We ran r²SCAN on Dy<sub>5</sub>Ga<sub>3</sub>O<sub>12</sub> (Ia-3d, #230) and found that its G is 67 GPa and its elastic modulus (E) is 175 GPa.

We ran r2SCANh on CuMg<sub>14</sub>BS<sub>16</sub> (Cm, #8) and found that its density ρ is 2.24 g/cm³ and its formation energy ΔE<sub>cp</sub> relative to the most competing phases is 76 meV atom⁻¹.

We ran r²SCAN on TaNb4C5 (Immm) and found that its calculated E<sub>gap</sub> is 0.00 eV.

We ran r²SCAN on Mn4SiBi2 (I4/mcm) and found that its density ρ is 8.26 g/cm³, its cohesive energy is 3.21 eV/atom and its DOS at the Fermi level is 0.508 per eV per atom.

When sudburyite (palladium antimonide) (P6<sub>3</sub>/mmc, #194) is calculated with r²SCAN, the G is 33 GPa and the elastic modulus (E) is 91 GPa.

When Ru<sub>2</sub>VIn (Fm-3m, #225) is calculated with r2SCAN+rVV10, the average volume per atom is 14.7 Å3/atom.

We ran r2SCAN+rVV10 on InSnAsO6 (P-31c) and found that its average volume per atom is 11.2 Å3/atom.

When PbF<sub>3</sub> (R-3, #148) is calculated with HSE06+D3, the average volume per atom is 18.0 Å3/atom.

When BaCuAs (P6<sub>3</sub>/mmc, #194) is calculated with r2SCAN+rVV10, the average sound velocity v<sub>m</sub> is 2.78 km/s, the highest acoustic velocity v<sub>max</sub> over all propagation directions is 4.43 km/s, the minimum acoustic velocity v<sub>min</sub> over all propagation directions is 2.40 km/s, the polycrystalline acoustic impedance is 26.4 MRayl and the κ<sub>min</sub> (Cahill, 300 K) is 0.58 W/mK.

When In<sub>6</sub>WO<sub>12</sub> (R-3, #148) is calculated with HSE06, the calculated E<sub>g</sub> (direct) is 3.72 eV and the calculated band gap with SOC is 3.70 eV.

We ran r²SCAN on AgNb<sub>2</sub>O<sub>6</sub> (Immm, #71) and found that its site magnetic moment (max.) is 0.42 μB, its magnetisation μ<sub>0M</sub> is 0.00 T and its energy advantage of parallel spin alignment over the best alternative arrangement is -25 meV per magnetic atom.

When NaPd<sub>5</sub> (P6/mmm, #191) is calculated with r²SCAN, the total magnetic moment per atom is 0.00 μB per atom.

We ran r2SCAN, against HSE06's band edges on interstitial K (K<sub>i</sub>) in Bi<sub>3</sub>Ga<sub>5</sub>O<sub>12</sub> (Ia-3d, #230) and found that its donor level below the CBM is 0.96 eV, its ionisation energy of the defect's deepest level with respect to the closer band edge is 0.96 eV and its energy of the defect's acceptor level (E<sub>VBM</sub> = 0) is 3.45 eV.

When GaTi4Se8Cl3 (P3m1) is calculated with r2SCAN+rVV10, the ΔH<sub>f</sub> is -1.28 eV/atom.

When CsZr<sub>6</sub>O<sub>6</sub>N<sub>3</sub> (P-31m, #162) is calculated with r²SCAN, the G is 36 GPa and the elastic modulus (E) is 93 GPa.

We ran r2SCAN+rVV10 on vulcanite copper monotelluride (Pmmn, #59) and found that its B<sub>0</sub> is 29 GPa.

We ran r²SCAN on the (131) surface of Na2Pt8P (Amm2) and found that its surface energy γ is 1.40 J m-2.

When pyrochlore Sr<sub>2</sub>Bi<sub>2</sub>O<sub>7</sub> is calculated with r²SCAN, the density ρ is 6.98 g/cm³, the formation energy ΔE<sub>cp</sub> relative to the most competing phases is 35 meV atom⁻¹, the cohesive energy is 4.39 eV/atom and the DOS at the Fermi level is 0.16 per eV per atom.

We ran r²SCAN on BaLa<sub>2</sub>O<sub>4</sub> (R3m, #160) and found that its energy gain upon hole self-trapping is 0.75 eV and its depth of the hole polaron level is 1.64 eV.

When InVI<sub>3</sub> (Cmcm, #63) is calculated with r2SCAN+U, the B<sub>0</sub> is 18 GPa.

When Ba<sub>3</sub>Sr<sub>9</sub>Bi<sub>4</sub>I<sub>4</sub>Br<sub>8</sub> (C2, #5) is calculated with HSE06, the calculated E<sub>gap</sub> is 2.06 eV.

When the (11-20) surface of Mn2Fe7Si3 (P-3m1) is calculated with RPBE (remark: on (11−20), next to Fe and Mn), the dissociation barrier of adsorbed N<sub>2</sub> (RPBE) is 1.34 eV, the dissociative adsorption barrier of gas-phase N<sub>2</sub> (RPBE) is 0.80 eV and the E<sub>TS</sub> for N<sub>2</sub> dissociation in RPBE is 0.80 eV.

When AlTiAsO<sub>6</sub> (P321, #150) is calculated with r²SCAN, the B<sub>0</sub> is 226 GPa.

When Co<sub>2</sub>(SeO<sub>3</sub>)(TeO<sub>3</sub>) (R3, #146) is calculated with r2SCAN+U+rVV10, the density ρ is 5.07 g/cm³ and the formation energy ΔE<sub>cp</sub> relative to the most competing phases is 31 meV atom⁻¹.

When Li<sub>2</sub>Rh<sub>2</sub>ZnAl<sub>2</sub>Si(112) surface (P-4m2, #115) is calculated with r²SCAN, the surface energy γ is 1.29 J m-2.

When a neutral Pt vacancy in TiPt5Si (P4/mmm) is calculated with LDA, the net moment change per monovacancy (ΔM<sub>vac</sub>) is 0.00 μB.

When Pb2WO5 (C2/m) is calculated with r²SCAN, the optical permittivity ε<sub>opt</sub> is 4.20, the lowest zone-center optical phonon frequency is 33 cm-1 and the highest zone-centre phonon wavenumber with the longitudinal-optical (LO) correction is 946 cm-1.

We ran r²SCAN on Sr4MgSiTe2Se (P63/mmc) and found that its B<sub>0</sub> is 39 GPa.

We ran r²SCAN on TiTaMo (Cm, #8) and found that its ΔH<sub>f</sub> is -0.07 eV/atom.

When Cs3Al12O4N10 (P-42m) is calculated with HSE06, the calculated E<sub>gap</sub> is 0.00 eV.

We ran GGA-PBEsol on CaYNi<sub>2</sub>Ga<sub>2</sub> (P4mm, #99) and found that its ΔH<sub>f</sub> is -0.51 eV/atom.

When LiDyO<sub>2</sub> (Pnma, #62) is calculated with r2SCAN+rVV10, the electron density-of-states effective mass is 1.33 m_e, the hole density-of-states effective mass is 7.93 m_e, the smallest splitting between the lowest and next conduction bands near the conduction band minimum is 0.00 eV, the lightest principal electron mass is 0.54 m_e, the m*<sub>e</sub> along the heaviest axis is 2.95 m_e and the energy of the lowest opposite-spin conduction state above the conduction band minimum is 0.00 eV.